DFT results

We ran MS0 on InGa3S4 [R3m] (at 2 GPa) and found that its electron effective mass is 0.56 m_e.